Simulation summary

pristine NiAl(110), Si atom (bonded to 3 H, and to 2 Ni of the surface; one of 2 alike) of intact adsorbed Si2H6, surface concentration Γ = 1.08 nm⁻²
functional: r²SCAN ΔSCF on r²SCAN+rVV10 geometries
remark: its lab check passed, but had no case like this; partly dissociated, with a bond stretched by over 18%
Si 2p3/2 binding energy (referenced to the Fermi level, calibrated to one measured line): 99.86 eV